{"compound": "polar orthorhombic (Pca21) Hf0.5Zr0.5O2 with Sn on 6.25% of the cation sites and uncompensated vacancies on 3.12% of the O sites", "system": "stress-free, one quasi-random Hf15Zr15Sn2O62 cell, uniform polarization reversal with oxygen crossing the cation planes, through Pbcm", "method": "GGA-PBEsol", "remark": "not checked against measurements", "ferroelectric switching barrier [meV per formula unit]": 130.4, "energy of the switched state relative to the initial state, with the dopant sites unchanged [meV per formula unit]": 1.8, "P_s along c (ΔP/2) [μC/cm²]": 65.7}
{"compound": "amorphous Al2O3 with 7.2 OH per nm²", "system": "reaction Mo(cht)(CO)3 → Mo(cht)(CO)2* + CO (Mo(cht)(CO)3 = tricarbonyl(cycloheptatriene)molybdenum) at a full inhibitor layer of (dimethylamino)trimethylsilane (bound by SiMe3(NMe2) + H* → SiC3H9* + C2H7N; 2.7 per nm²), 1.11 nm² cell", "method": "ωB97M-V//r2SCAN+rVV10", "remark": "not checked against measurements; a spectator ligand has slipped on or left its metal; one patch of a glass that a learned potential made; the slab has a lower form", "apparent barrier (transition state vs. separated reactants) [eV]": 1.24, "activation energy from the adsorbed state [eV]": 2.13, "shift of the transition-state energy by the inhibitor, inhibited less uninhibited surface, each at its best site [eV]": 1.06, "ΔE_rxn (separated reactants → adsorbed products) [eV]": 0.79, "reaction energy from the separated reactants to the separated products [eV]": 0.80}
{"compound": "CH3CC(O)CCHCHC(a) → CH2CC(O)CCHCHC(a) + H(a) on the Ir(111) facet", "method": "harmonic transition-state theory on rev-vdW-DF2", "remark": "this method missed its lab check on barriers", "base-10 logarithm of the forward reaction rate constant in s⁻¹ at 200 °C": 10.3, "base-10 logarithm of the forward reaction rate constant in s⁻¹ at 300 °C": 10.9, "base-10 logarithm of the forward reaction rate constant in s⁻¹ at 400 °C": 11.3, "log10 k_b (s⁻¹ per site, unit coverages) at 300 °C": 7.7}
{"compound": "the aqueous oxidation of the Si-Ge bond of SiF3-GeH3 (a cluster model of SiGe) by HO2⁻", "system": "3 further explicit waters, etchant at 1 mol/L, an alternative to the lowest path found, multistep oxidation", "method": "LC-ωPBE-D3(BJ)/SMD//B3LYP-D4", "remark": "this method missed its lab check; rough, as a constrained structure stands in for a saddle; ωB97M-V's barriers for Ge and SiGe are far above those from measured etch rates", "overall free-energy barrier ΔG‡ (25 °C, largest climb from the reactants or any earlier minimum) [kJ/mol]": 71.5}
{"compound": "clean (100) face of TiN versus amorphous Si3N4 carrying 4.3 NH2 and 4.3 NH groups per square nanometer", "system": "initial uptake of tricarbonyl(trimethylenemethane)ruthenium after the inhibitor hexanethiol (100 Pa; a layer with a one-molecule gap in each cell wherever it stays), precursor at 10 Pa", "method": "transition-state theory on optB88-vdW//r2SCAN+rVV10 (no better than guessing on published processes)", "remark": "r2SCAN+rVV10 missed its lab check on sticking probabilities; first steps on ideal surfaces, not a film's selectivity; one patch of a glass that a learned potential made; the limits are for a further step that takes 1 s or no time; the slab has a lower form; this approach missed its lab check on selectivity; uptake on Si3N4 is rough; uptake on TiN(100) is rough", "lower limit of log10 of the uptake rate on TiN(100) over that on Si3N4 at 150 °C": -27.6, "lower limit of log10 of the uptake rate on TiN(100) over that on Si3N4 at 250 °C": -22.6, "upper estimate of the log10 relative uptake rate, TiN (100) versus Si3N4, at 150 °C": -14.9, "upper estimate of the log10 relative uptake rate, TiN (100) versus Si3N4, at 250 °C": -11.0}
{"compound": "reaction Ni(acac)2* → Ni(CH3C(O)CC(CH3)O)(acac)* + H* on Al/Ni-terminated NiAl(110) precovered with 1.8 acac per nm²", "system": "1.64 nm² cell, acac: acetylacetonate", "method": "harmonic transition-state theory on optB88-vdW//rev-vdW-DF2", "remark": "the same calculation in rev-vdW-DF2 missed its lab check on clean surfaces' barriers; may be too fast, as any rise to the separated fragments isn't counted", "base-10 logarithm of the forward reaction rate constant in s⁻¹ at 200 °C": 0.9, "base-10 logarithm of the forward reaction rate constant in s⁻¹ at 300 °C": 3.1, "base-10 logarithm of the forward reaction rate constant in s⁻¹ at 400 °C": 4.6, "log10(reaction probability per collision from the gas) at 300 °C, site blocking by the layer ignored": 0.0}
{"compound": "calcium-doped HfO2 in the polar Pca2_1 phase, Ca on 3.12% of cation sites with compensating V_O on 1.56% of O sites", "system": "(111) film at +2% biaxial strain, one quasi-random Hf31CaO63 cell, uniform polarization reversal with oxygen crossing the cation planes, through Pbcm", "method": "LDA", "remark": "not checked against measurements", "ferroelectric switching barrier [meV per formula unit]": 168.6, "energy of the switched state relative to the initial state, with the dopant sites unchanged [meV per formula unit]": -1.0, "P_s along c (ΔP/2) [μC/cm²]": 68.9}
{"compound": "one Cs atom on free-standing pristine monolayer 1T-HfS2", "method": "rev-vdW-DF2 on r2SCAN+rVV10 geometries", "remark": "the same calculation in r2SCAN+rVV10 missed its lab check; may not be converged", "saddle-point energy for permeation relative to the free atom [eV]": 5.09}
{"compound": "gas-phase dissociative electron attachment e⁻ + InMe2(NiPr2) → InMe(NiPr2)⁻ + CH3", "method": "B2GP-PLYP-D3(BJ)//ωB97X-D3(BJ)", "remark": "not checked against measurements", "thermodynamic energy threshold E_thr at 0 K [eV]": 1.08}
{"compound": "diamond-cubic germanium", "space_group": "Fd-3m", "system": "substitutional Ni atom", "method": "G0W0 from r2SCAN + r2SCAN relaxation energies", "remark": "an unsure finite-size correction; spin-orbit coupling matters here, and is left out; less sure for a partly filled d or f shell; not converged with the cell's size; not checked against measurements", "(0/-1) acceptor level above the valence band [eV]": 0.36, "measured": "Ge (Fd-3m): defect level above the valence band 0.22 eV (for Ni, acceptor)"}
{"compound": "CCHCHCHCHC adsorbed on Ru/Si-terminated CsCl-type RuSi(110)", "method": "rev-vdW-DF2", "remark": "this method missed its lab check", "energy of formation from CH4(g) and H2(g) [eV]": 7.50}
{"compound": "gas-phase reaction PbEt → Pb + Et", "method": "CCSD(T)//PBE0-D3(BJ)", "remark": "spin-orbit coupling is treated only roughly", "bond dissociation enthalpy at 298 K [kJ/mol]": 123.5}
{"compound": "SiCl3I on Si-terminated C54-TiSi2(111)", "method": "detailed balance with unit sticking on r2SCAN+rVV10//rev-vdW-DF2", "remark": "the same calculation in rev-vdW-DF2 missed its lab check on binding energies", "log10 k_des(200 °C) in s⁻¹": 12.4, "log10 k_des(300 °C) in s⁻¹": 13.1, "log10 k_des(400 °C) in s⁻¹": 13.5}
{"compound": "removal of one chlorine atom from an isolated GeCl2 molecule to leave GeCl", "method": "PBE0-D3(BJ)//ωB97X-D3(BJ)", "remark": "not checked against measurements", "BDE(0 K) [eV]": 4.07}
{"compound": "elementary step TaCl2(ads) + H(ads) → TaCl(ads) + HCl(ads) on the Al-terminated (110) surface of Al3Ta", "method": "harmonic transition-state theory on optB88-vdW//rev-vdW-DF2", "remark": "the same calculation in rev-vdW-DF2 missed its lab check on barriers; only an estimate, as no saddle converged", "log10 k_fwd (s⁻¹ per site, unit coverages) at 200 °C": -7.7, "log10 k_fwd (s⁻¹ per site, unit coverages) at 300 °C": -3.9, "log10 k_fwd (s⁻¹ per site, unit coverages) at 400 °C": -1.2, "log10 k_b (s⁻¹ per site, unit coverages) at 300 °C": 10.4}
{"compound": "isolated Tc⁰–Hf⁰ atom pair", "system": "lowest electronic state found, relative to the separate atoms", "method": "scalar-relativistic MP2", "remark": "not checked against measurements; lacks spin-orbit coupling, which matters here", "E_int at R = 1.1 Å [eV]": 118.4, "E_int at R = 1.2 Å [eV]": 68.18, "E_int at R = 1.3 Å [eV]": 37.41}
{"compound": "hydrogenated amorphous silicon, with 10% H (modelled as H12Si108)", "system": "reaction Si-H + H2O → Si-OH + H2 of one molecule with one Si-H bond, at one 1.49 Å bond picked as typical, with the attacked Si bonded to H at 1.49, H at 1.49, Si at 2.34 and Si at 2.36 Å, and the leaving H to 1 Si, with the molecule beside it, before it reacts", "method": "r2SCAN+rVV10", "remark": "a learned potential made the glass", "separation between the Si under attack and the departing H [Å]": 1.49, "distance between the attacked Si and the O of the molecule [Å]": 2.87, "separation of the migrating hydrogen from the molecule-derived oxygen [Å]": 0.98, "separation between the leaving and transferred hydrogen atoms [Å]": 2.12}
{"compound": "amorphous indium gallium zinc oxide with an atomic ratio of In:Ga:Zn = 5:1:6", "system": "O atom (bonded to 4 In; 2.82 Å from the defect) at an O vacancy (charge +2; the missing O was bonded to 2 In and 1 Zn; nearest metals Zn at 2.1 Å, In at 2.4 Å, In at 2.4 Å, Zn at 3.0 Å and In at 3.3 Å)", "method": "r²SCAN", "remark": "such values missed their lab check; a learned potential made the glass; includes a lasting rearrangement of the glass", "¹⁷O NMR quadrupolar coupling parameter C_Q [MHz]": 1.03, "EFG tensor asymmetry": 0.89}
{"compound": "reaction Cr(PF3)3⁺(g) → Cr(PF3)2(g) + PF3⁺(g)", "method": "ωB97M-V//ωB97X-D3(BJ)", "remark": "not checked against measurements", "dissociation energy (T = 0 K) [eV]": 6.53}
{"compound": "amorphous In-Ga-Zn oxide (In:Ga:Zn = 1:3:2)", "system": "O atom (bonded to 3 In and 1 Zn; 3.36 Å from the defect) at an O vacancy (charge +2; the missing O was bonded to 1 In, 1 Ga and 1 Zn; nearest metals In at 2.4 Å, Zn at 2.4 Å, Ga at 3.2 Å, Ga at 3.3 Å and In at 3.4 Å)", "method": "LAK on r2SCAN geometries", "remark": "such values missed their lab check; a learned potential made the glass; includes a lasting rearrangement of the glass", "¹⁷O NMR quadrupolar coupling parameter C_Q [MHz]": -3.07}
{"compound": "Nb adatom on free-standing 1H-WSe2 monolayer with a W monovacancy", "method": "rev-vdW-DF2 on r2SCAN+rVV10 geometries", "remark": "not checked against measurements; a trap on the path costs more to leave; from below, a trap on the path costs more to leave; leaving the opening costs more; this method shows no barrier at that structure", "E_a for penetration of the sheet from above, from the landing site [eV]": -0.02, "permeation barrier through the sheet from the lower side, relative to the adsorption site where the atom lands [eV]": -0.02}
{"compound": "Ti", "space_group": "P63/mmc", "system": "Mn on Ti's site at the prismatic ⟨a⟩ edge dislocation, Burgers vector 1/3⟨11-20⟩, line along [0001], glide plane (1-100), one defect per 9.2 Å of line", "method": "GGA-PBEsol", "shortest bond length of Mn at the dislocation core [Å]": 2.3, "q_Löwdin(Mn) at the dislocation core [e]": 0.05, "distance of the lowest-energy site from the dislocation core centre [Å]": 1.5, "ΔV/V (Voronoi) of its most favorable site in the clean core [%]": -4.4}
{"compound": "Cu(hfac)(vtms) adsorbed on Al-terminated θ-CuAl2(001)", "system": "hfac: hexafluoroacetylacetonate, vtms: vinyltrimethylsilane, SiC5H12", "method": "RPBE//rev-vdW-DF2", "remark": "the same calculation in rev-vdW-DF2 missed its lab check", "E_ads (negative if bound) [eV]": -1.24, "formation energy (against Cu(s), CH4(g), SiH4(g), H2O(g), HF(g) and H2(g)) [eV]": 13.89}
{"compound": "Li-Tl compound LiTl", "space_group": "Pm-3m", "system": "r2SCAN structure", "method": "r2SCAN+SOC", "ballistic conductance per unit area across the (001) plane [×10¹⁵ S/m²]": 0.597, "ballistic conductance per unit area across the (110) plane [×10¹⁵ S/m²]": 0.696, "ballistic conductance per unit area across the (111) plane [×10¹⁵ S/m²]": 0.753}
{"compound": "the gas-phase reaction SnH2Br2 → SnHBr2 + H", "method": "a collision-limit estimate on CCSD(T)//PBE0-D3(BJ)", "remark": "not checked against measurements", "upper-bound log10 k(p→∞) at 200 °C, with k in s⁻¹": -16.0, "upper-bound log10 k(p→∞) at 300 °C, with k in s⁻¹": -10.2, "upper-bound log10 k(p→∞) at 400 °C, with k in s⁻¹": -6.2}
{"compound": "dipolar dissociation (DD) channel e⁻ + SiHFCl → Cl⁻ + [SiHF]⁺ + e⁻ (gas phase)", "method": "r2SCAN-D4//ωB97X-D3(BJ)", "remark": "not checked against measurements", "thermodynamic energy threshold E_thr at 0 K [eV]": 9.39}
{"compound": "decomposition of surface-bound SiBrCH3 to surface-bound CH3 and SiBr on silicon-terminated NbSi2(10-12)", "method": "optB88-vdW//rev-vdW-DF2", "remark": "not checked against measurements", "reaction energy at infinite separation of the adsorbed species [eV]": -0.45}
{"compound": "conversion of adsorbed CCHCHCHC(C)CHC and adsorbed oxygen into adsorbed CCHC(C)CHCHCC and adsorbed OH on Ru(0001)", "method": "r2SCAN+rVV10//rev-vdW-DF2", "remark": "the same calculation in rev-vdW-DF2 missed its lab check", "transition-state energy relative to the separately adsorbed reactants [eV]": 2.17}
{"compound": "hydroxylated α-cristobalite SiO2(101) (single silanols, 4.9 OH/nm²)", "system": "F atom (in ClF2; bonded to Cl; F-Cl 1.77 Å) of reacted ClF3 (split into ClF2HO (with OH from the slab, with no bond to the surface) and F (on Si)), coverage 0.61 per nm²", "method": "r2SCAN ΔSCF on r2SCAN+rVV10 geometries", "remark": "not checked against measurements; other products may be lower", "F 1s binding energy minus the mean 1s binding energy of the inequivalent F atoms bonded to Cl in gaseous ClF3 [eV]": -3.39, "initial-state part of the F 1s shift (relative to F bonded to Cl in gaseous ClF3, the mean over its unlike such atoms) [eV]": -2.39, "final-state (screening) part of the F 1s shift (relative to F bonded to Cl in gaseous ClF3, the mean over its unlike such atoms) [eV]": -1.00}
{"compound": "a free-standing (110) film of 8 cation layers cut from tetragonal (P42/nmc) Hf0.5Zr0.5O2", "system": "indexed on a 3.6 × 3.6 × 5.2 Å cell, Hf and Zr in alternate planes, with 2 × (O replaced by 2 F) on each face per 26 Å² cell", "method": "r2SCAN+rVV10", "remark": "not checked against measurements; it may have no barrier to the lower form; only metastable", "surface energy γ (mean of both faces, relative to the crystal and free HF and H2O at 0 K) [J m-2]": -1.4, "E − E_ref (ref.: bulk monoclinic P21/c with isolated HF and H2O at 0 K) [meV per cation]": -193.0, "ΔE_rxn per O exchanged for 2 F (clean-slab reference, HF consumed, H2O formed, negative if favored) [eV]": -2.838, "E − E_min (E_min: lowest energy found for this film) [meV per cation]": 48, "magnitude of the vacuum-level offset between the two faces [eV]": 0.07, "change in ionization potential relative to the bare film (from the bulk VBM, averaged over both surfaces) [eV]": 0.24}
{"compound": "GaAs", "space_group": "F-43m", "system": "interstitial Zn at the Ga core of the 30° Shockley partial, Burgers vector 1/6⟨112⟩, line along ⟨110⟩, glide plane (111), core structure: glide set, with its core atoms paired along the line, one defect per 16.0 Å of line", "method": "HSE06 on r2SCAN geometries", "remark": "not checked against measurements", "stable q (core site, E_F − E_V = E_g/2) [e]": 2, "lowest-formation-energy charge state in the bulk crystal, E_F at midgap [e]": 2, "bulk defect level (+2/0) above E_v [eV]": 0.78}
{"compound": "N on O's site in amorphous In-Zn oxide (In:Zn = 2:1)", "system": "at an O site originally bonded to In at 2.09 Å, In at 2.09 Å, In at 2.12 Å", "method": "DD-PBE0", "remark": "a learned potential made the glass; not checked against measurements, and a related check on crystals missed; a single hole may be bound too weakly; one site in one model; includes a lasting rearrangement of the glass", "(0/-1) acceptor level below the conduction band [eV]": 0.34, "(0/-1) acceptor level above the valence band [eV]": 2.15}